{"formula": "orthorhombic SrGd2O4(100) on tetragonal HfSiO4(100)", "xc": "r²SCAN+rVV10", "ideal work of separation (W_sep) [J/m2]": 1.14, "minimum interfacial distance [Å]": 2.10, "interfacial dipole [eV]": -3.02}
{"formula": "RhTe/AlGaN2(0001) contact", "xc": "r²SCAN with HSE06 band edges", "remark": "this method failed its lab check", "φBn [eV]": 1.14, "φBp [eV]": 3.05}
{"formula": "Pnma SrSnO3(010) on Fd-3m C(100)", "xc": "r²SCAN+rVV10", "minimum interfacial distance [Å]": 1.23}
{"formula": "cubic LiI(110) on top of tetragonal ZrSiO4(100)", "xc": "r²SCAN+rVV10 with HSE06 band edges", "valence band offset (LiI relative to ZrSiO4) [eV]": 2.62, "conduction band offset (LiI relative to ZrSiO4) [eV]": 1.09}
{"formula": "beryllium substituting for gallium at the Pt(001)/GaN(0001) interface", "case": "impurity sheet density 1.42×10¹⁴ cm⁻²", "xc": "hybrid DFT (HSE06)", "remark": "a coarse k-mesh; a lone dopant may differ; an idealized interface; the same calculation in r2SCAN failed its lab check on Si and Ge", "n-SBH shift relative to the undoped interface [eV]": 0.07}
{"formula": "TiFe2 on β-Ga2O3(001)", "xc": "r²SCAN with HSE06 band edges", "remark": "this method failed its lab check", "φBn [eV]": 0.16, "φBp [eV]": 4.02}
{"formula": "crystalline NbTaN2 on amorphous Al2O3 with 4.5 O/nm² between them", "xc": "r²SCAN with HSE06 band edges", "remark": "a learned potential made the glass; doubtful", "φBp [eV]": 3.404}
{"formula": "F-43m GaP(110) on F-43m AlAs(110)", "xc": "r²SCAN+rVV10 with dielectric-dependent hybrid r²SCAN band edges", "valence band offset (GaP relative to AlAs) [eV]": 0.08}
{"formula": "ScSi on O-terminated diamond(111)", "xc": "DFT (r2SCAN)", "interface energy E_int [J/m2]": -5.55}
{"formula": "orthorhombic LaCrO3(110) on rhombohedral NaRhO2(0001)", "xc": "r²SCAN+rVV10", "ideal work of separation (W_sep) [J/m2]": 1.38, "minimum interfacial distance [Å]": 2.28, "interfacial dipole [eV]": 1.48}
{"formula": "cubic GaAs(110) on top of orthorhombic Sb2S3(100)", "xc": "r²SCAN+rVV10 with HSE06 band edges", "valence band offset (GaAs relative to Sb2S3) [eV]": 1.48, "conduction band offset (GaAs relative to Sb2S3) [eV]": 1.00}
{"formula": "cubic CoAl2O4(100) on top of monoclinic Ca3WO6(001)", "xc": "r²SCAN+rVV10 with HSE06 band edges", "valence band offset (CoAl2O4 relative to Ca3WO6) [eV]": 0.56, "conduction band offset (CoAl2O4 relative to Ca3WO6) [eV]": 1.03}